First-principles data

Q: What does HSE give for CuInSn (F-43m)?
A: The average DOS within approximately ±0.4 eV of the Fermi level is 0.312 states/eV per atom.